Simulation summary

ZnScS2 [R-3m] was studied in PBEsol, where its ⟨ρλ⟩ (orientational average) equals 17.66 10⁻¹⁶ Ω m², its ρλ perpendicular to the c-axis equals 19.87 10⁻¹⁶ Ω m², its (ρλ)_c equals 14.44 10⁻¹⁶ Ω m², its Poisson's ratio (Hill) equals 0.262, its polycrystalline longitudinal sound velocity equals 5.857 km/s and its transverse elastic wave velocity in the polycrystal equals 3.327 km/s.